First-principles data

amorphous In-Ga-Zn oxide (In:Ga:Zn = 2:1:2), H atom (of a hydroxyl; nearest O at 0.993 and 1.68 Å; its O has Zn at 2.06 Å (which has 4 O), In at 2.17 Å (6 O), In at 2.36 Å (4 O)) at interstitial H (charge -1; as a hydroxyl; nearest metals In at 2.6 Å, Zn at 2.6 Å, Zn at 2.6 Å, In at 2.7 Å and In at 2.8 Å) by LAK on r2SCAN geometries (remark: such values missed their lab check, which had only other elements; a learned potential made the glass; it may ionize in a larger cell; metals trap two of the electrons, and in HSE06 such forms are almost never as stable as charge +1) => nuclear quadrupole coupling constant C_Q of ²H 0.207 MHz, asymmetry ηQ of the quadrupole coupling tensor 0.02
a-InGaZnO (In:Ga:Zn = 1:4:1), H atom (neighbours In at 1.80 Å (which has 4 O); nearest O at 2.35 and 2.60 Å) at interstitial H (charge -1; as H on metal; nearest metals In at 1.8 Å, Ga at 2.2 Å, Ga at 2.5 Å, Ga at 2.7 Å and In at 2.8 Å) by LAK on r2SCAN geometries (remark: such values missed their lab check, which had only other elements; a learned potential made the glass; usually not the lowest form at this charge; includes a lasting rearrangement of the glass) => nuclear quadrupole coupling constant C_Q of ²H 0.058 MHz, asymmetry ηQ of the quadrupole coupling tensor 0.17
reduced-density amorphous InGaZnO4 (ρ = 4.75 g cm⁻³), H atom (neighbours Zn at 1.88 Å (which has 4 O), In at 1.89 Å (4 O); nearest O at 2.73 and 3.15 Å) at two interstitial H from a split H2 (charge 0; as one H on metal and a hydroxyl; the metals nearest to either H are Zn at 1.9 Å, In at 1.9 Å, Ga at 2.4 Å, In at 2.5 Å and Zn at 3.2 Å) by DFT (r2SCAN) (remark: such values missed their lab check, which had only other elements; a learned potential made the glass) => nuclear quadrupole coupling constant C_Q of ²H 0.048 MHz, asymmetry ηQ of the quadrupole coupling tensor 0.22
amorphous Ga2O3, H atom (neighbours Ga at 1.59 Å (which has 3 O); nearest O at 2.56 and 2.58 Å) at an O vacancy holding two H (charge 0; as two H on metals; the missing O was bonded to 3 Ga; nearest metals Ga at 1.9 Å, Ga at 2.2 Å, Ga at 2.6 Å, Ga at 2.7 Å and Ga at 2.9 Å) by HSE06 on r2SCAN geometries (remark: such values missed their lab check, which had only other elements; a learned potential made the glass) => nuclear quadrupole coupling constant C_Q of ²H 0.071 MHz, asymmetry ηQ of the quadrupole coupling tensor 0.04
amorphous ternary oxide containing indium and gallium in a mole ratio of 1 to 5, H atom (neighbours Ga at 1.71 Å (which has 4 O), In at 1.80 Å (4 O); nearest O at 2.25 and 2.37 Å) at interstitial H (charge -1; as H on metal; nearest metals Ga at 1.7 Å, In at 1.8 Å, Ga at 2.3 Å, In at 2.8 Å and Ga at 3.6 Å) by DFT (r2SCAN) (remark: such values missed their lab check, which had only other elements; a learned potential made the glass; usually not the lowest form at this charge) => nuclear quadrupole coupling constant C_Q of ²H 0.073 MHz, asymmetry ηQ of the quadrupole coupling tensor 0.27
a-InGaZnO (In:Ga:Zn = 3:2:1), H atom (of a hydroxyl; nearest O at 0.970 and 2.44 Å; its O has Ga at 1.89 Å (which has 4 O), In at 2.22 Å (6 O); H at 1.60 Å) at an O vacancy holding two H (charge +2; as one H on metal and a hydroxyl; the missing O was bonded to 1 In, 1 Ga and 1 Zn; nearest metals Zn at 1.9 Å, Ga at 1.9 Å, In at 2.3 Å, Ga at 3.3 Å and In at 3.7 Å) by HSE06 on r2SCAN geometries (remark: such values missed their lab check, which had only other elements; a learned potential made the glass) => nuclear quadrupole coupling constant C_Q of ²H 0.280 MHz, asymmetry ηQ of the quadrupole coupling tensor 0.08
amorphous ternary oxide containing indium and zinc in a mole ratio of 1 to 2, H atom (neighbours Zn at 1.63 Å (which has 3 O), Zn at 1.70 Å (3 O); nearest O at 2.48 and 2.68 Å) at an O vacancy holding one H (charge -1; as H on metal; the missing O was bonded to 5 Zn; nearest metals Zn at 1.8 Å, Zn at 1.9 Å, Zn at 2.1 Å, Zn at 2.2 Å and Zn at 2.3 Å) by DFT (r2SCAN) (remark: such values missed their lab check, which had only other elements; a learned potential made the glass; it may ionize in a larger cell; metals trap two of the electrons, and in HSE06 such forms are almost never as stable as charge +1) => nuclear quadrupole coupling constant C_Q of ²H 0.060 MHz, asymmetry ηQ of the quadrupole coupling tensor 0.60
a-InGaZnO (In:Ga:Zn = 1:3:2), H atom (neighbours Ga at 1.55 Å (which has 3 O); nearest O at 2.48 and 2.64 Å) at an O vacancy with one H 3.8 Å away (charge -1; as H on metal; the missing O was bonded to 3 Ga; the metals nearest to the vacant site are Ga at 1.4 Å, In at 2.1 Å, Zn at 2.4 Å, Ga at 3.3 Å and Ga at 3.4 Å) by DFT (r2SCAN) (remark: such values missed their lab check, which had only other elements; a learned potential made the glass; metals trap two of the electrons, and in HSE06 such forms are almost never as stable as charge +1) => nuclear quadrupole coupling constant C_Q of ²H 0.074 MHz, asymmetry ηQ of the quadrupole coupling tensor 0.08
a-InGaZnO (In:Ga:Zn = 1:1:2), H atom (of a hydroxyl; nearest O at 0.979 and 2.00 Å; its O has Ga at 2.07 Å (which has 5 O), In at 2.12 Å (4 O)) at interstitial H (charge +1; as a hydroxyl; nearest metals Ga at 2.5 Å, In at 2.6 Å, In at 2.7 Å, Ga at 2.9 Å and Zn at 3.0 Å) by LAK on r2SCAN geometries (remark: such values missed their lab check, which had only other elements; a learned potential made the glass) => nuclear quadrupole coupling constant C_Q of ²H 0.255 MHz, asymmetry ηQ of the quadrupole coupling tensor 0.07
a-InGaZnO (In:Ga:Zn = 1:3:6), H atom (of a hydroxyl; nearest O at 0.995 and 1.65 Å; its O has Zn at 1.96 Å (which has 5 O), Ga at 2.07 Å (4 O), Zn at 2.09 Å (4 O)) at interstitial H (charge -1; as a hydroxyl; nearest metals Zn at 2.4 Å, In at 2.6 Å, Ga at 2.6 Å, Ga at 2.6 Å and Zn at 2.7 Å) by LAK on r2SCAN geometries (remark: such values missed their lab check, which had only other elements; a learned potential made the glass; metals trap two of the electrons, and in HSE06 such forms are almost never as stable as charge +1) => nuclear quadrupole coupling constant C_Q of ²H 0.197 MHz, asymmetry ηQ of the quadrupole coupling tensor 0.06
amorphous In-Ga-Zn oxide (In:Ga:Zn = 1:2:1), H atom (of a hydroxyl; nearest O at 0.989 and 1.75 Å; its O has Ga at 1.84 Å (which has 4 O), Zn at 2.11 Å (5 O)) at an O vacancy holding two H (charge +2; as one H on metal and a hydroxyl; the missing O was bonded to 2 Ga and 1 Zn; nearest metals Ga at 1.7 Å, Zn at 2.1 Å, Ga at 2.9 Å, Ga at 3.1 Å and Zn at 3.3 Å) by DFT (r2SCAN) (remark: such values missed their lab check, which had only other elements; a learned potential made the glass; includes a lasting rearrangement of the glass) => nuclear quadrupole coupling constant C_Q of ²H 0.219 MHz, asymmetry ηQ of the quadrupole coupling tensor 0.12
amorphous ternary oxide containing gallium and zinc in a mole ratio of 5 to 1, H atom (neighbours Ga at 1.60 Å (which has 3 O); nearest O at 2.41 and 2.46 Å) at an O vacancy holding one H (charge -1; as H on metal; the missing O was bonded to 3 Ga; nearest metals Ga at 1.5 Å, Ga at 1.5 Å, Ga at 1.8 Å, Ga at 3.3 Å and Ga at 3.5 Å) by DFT (r2SCAN) (remark: such values missed their lab check, which had only other elements; a learned potential made the glass; metals trap two of the electrons) => nuclear quadrupole coupling constant C_Q of ²H 0.072 MHz, asymmetry ηQ of the quadrupole coupling tensor 0.14
amorphous ternary oxide containing gallium and zinc in a mole ratio of 2 to 1, H atom (neighbours Ga at 1.58 Å (which has 3 O), Zn at 1.90 Å (3 O); nearest O at 2.49 and 2.65 Å) at an O vacancy with one H 4.1 Å away (charge -1; as H on metal; the missing O was bonded to 2 Ga and 1 Zn; the metals nearest to the vacant site are Zn at 1.3 Å, Ga at 1.4 Å, Ga at 2.5 Å, Ga at 3.3 Å and Ga at 3.7 Å) by DFT (r2SCAN) (remark: such values missed their lab check, which had only other elements; a learned potential made the glass; metals trap two of the electrons; includes a lasting rearrangement of the glass) => nuclear quadrupole coupling constant C_Q of ²H 0.072 MHz, asymmetry ηQ of the quadrupole coupling tensor 0.25
amorphous ternary oxide containing indium and gallium in a mole ratio of 1 to 1, H atom (neighbours In at 1.68 Å (which has 3 O); nearest O at 2.53 and 2.63 Å) at interstitial H (charge -1; as H on metal; nearest metals In at 1.7 Å, Ga at 2.7 Å, In at 2.8 Å, Ga at 2.8 Å and Ga at 3.4 Å) by LAK on r2SCAN geometries (remark: such values missed their lab check, which had only other elements; a learned potential made the glass; usually not the lowest form at this charge) => nuclear quadrupole coupling constant C_Q of ²H 0.080 MHz, asymmetry ηQ of the quadrupole coupling tensor 0.01
amorphous In-Zn oxide (In:Zn = 5:1), H atom (of a hydroxyl; nearest O at 0.983 and 1.77 Å; its O has In at 2.18 Å (which has 6 O), In at 2.19 Å (5 O), In at 2.32 Å (6 O)) at interstitial H (charge +1; as a hydroxyl; nearest metals Zn at 2.3 Å, In at 2.4 Å, In at 2.4 Å, In at 2.6 Å and In at 3.7 Å) by DFT (r2SCAN) (remark: such values missed their lab check, which had only other elements; a learned potential made the glass) => nuclear quadrupole coupling constant C_Q of ²H 0.237 MHz, asymmetry ηQ of the quadrupole coupling tensor 0.03
amorphous In-Ga-Zn oxide (In:Ga:Zn = 3:1:1), H atom (neighbours In at 1.81 Å (which has 4 O), In at 1.86 Å (4 O); nearest O at 2.15 and 2.73 Å) at interstitial H (charge -1; as H on metal; nearest metals In at 1.8 Å, In at 1.9 Å, In at 3.1 Å, In at 3.3 Å and Ga at 3.4 Å) by DFT (r2SCAN) (remark: such values missed their lab check, which had only other elements; a learned potential made the glass; usually not the lowest form at this charge) => nuclear quadrupole coupling constant C_Q of ²H 0.062 MHz, asymmetry ηQ of the quadrupole coupling tensor 0.32